Cl_i defect in amorphous In-Ga-Zn oxide, cation ratio In:Ga:Zn = 2:3:1, E<sub>F</sub> at the CBM, referenced to ½Cl<sub>2</sub> by HISS (remark: a learned potential made the glass; not checked against measurements) → formation energy standard deviation among defect sites, charge -1 0.76 eV
Cl at an interstitial site in amorphous In-Zn oxide (In:Zn = 2:1 at. ratio), E<sub>F</sub> at the CBM, referenced to ½Cl<sub>2</sub> by HSE06 (relaxed in HSE06) (remark: a learned potential made the glass; not checked against measurements) → formation energy standard deviation among defect sites, charge -1 0.26 eV
one H substituting for O in amorphous In-Ga-Mg oxide (In:Ga:Mg = 1:1:1), E<sub>F</sub> − E<sub>CBM</sub> = 0, vs. ½O<sub>2</sub> and ½H<sub>2</sub> by DD-PBE0 (remark: a learned potential made the glass; not checked against measurements; some of its traps are shallow in r2SCAN, and may ionise in a larger cell) → formation energy standard deviation among defect sites, charge -1 0.61 eV
an O vacancy holding one H in amorphous In-Al oxide (In:Al = 2:1), Fermi level at the conduction band minimum, against ½O2 and ½H2 by DD-PBE0 (remark: a learned potential made the glass; not checked against measurements) → formation energy standard deviation among defect sites, charge +1 0.19 eV